First-principles data

C₅N₄ in R3c; HSE06+D3 (remark: doubtful); hole mass (harmonic mean over directions) 3.687 m_e